V_O near the m-HfO2(001)/a-SiO2 interface, a-SiO2 side, 6.2 Å from interface 2, site with 2 Si nearest neighbors / HSE06 (remark: one site in one model; shallow levels aren't counted; includes a wider rearrangement of the stack) / stable charge state (E_F at VBM of monoclinic HfO2) 2 e / stable charge state for a Fermi level at the conduction band bottom of monoclinic HfO2 0.00 e